First-principles data

Within LAK on r²SCAN geometries, an O atom (bonded to 1 In and 2 Ga; 3.07 Å from the defect) at an O vacancy (charge +2; the missing O was bonded to 3 In and 1 Ga; nearest metals In at 2.1 Å, Ga at 2.3 Å, In at 2.5 Å, In at 3.0 Å and Ga at 3.3 Å) in amorphous InGaZnO4 (a-InGaZnO4) (remark: such values missed their lab check; a learned potential made the glass; includes a lasting rearrangement of the glass) is found to have a quadrupole coupling C_Q of ¹⁷O of 4.83 MHz.